First-principles data

The (110) facet of cubic copper aluminum germanide (CuAlGe) [F-43m] (6.1 Å thick film) was studied in DFT-HSE06, where its work function φ equals 4.72 eV.